Calculated properties

Compound & Case & Method & Remark & Result \\
\hline
amorphous SiO$_{2}$ with a surface OH concentration of 4.1 × 10¹⁴ cm⁻² & etch step (*O)2SiF2 + MeOH(g) → (*O)SiF2(OCH3) + *OH (MeOH breaking the Si-O back bond; once the site has reacted with 1 HF), at the Si that starts bonded to F at 1.57, F at 1.58, O at 1.59 and O at 1.61 Å, whose 1.61 Å bond breaks, 1.45 nm² cell & r2SCAN+rVV10 & one patch of a glass that a learned potential made; one site of one small amorphous model; the surface is metastable, as it has a lower form & Si-O distance at the transition state (a bond that the reaction forms) 1.75 Å; O-H distance at the transition state (a bond that the reaction forms) 1.17 Å; oxygen–hydrogen separation in the transition state for the bond that breaks 1.24 Å; silicon–oxygen separation in the transition state for the bond that breaks 1.86 Å; lower limit on the imaginary-mode frequency ν$_{i}$ at the saddle point 960 cm⁻¹ \\
Si(100)(2×1) with two Cl atoms per dimer (one on each Si) & etch step (*Si)2SiCl2 + H2O(g) → (*Si)SiCl2(OH) + *SiH (H2O breaking the Si-Si back bond; once the site has reacted with 1 Cl2), 1.18 nm² cell & r2SCAN+rVV10 & includes the strain of a crowded layer & Si-O distance at the transition state (a bond that the reaction forms) 1.83 Å; Si-H distance at the transition state (a bond that the reaction forms) 2.89 Å; oxygen–hydrogen separation in the transition state for the bond that breaks 1.00 Å; TS bond distance of the Si–Si bond cleaved in the reaction 3.20 Å \\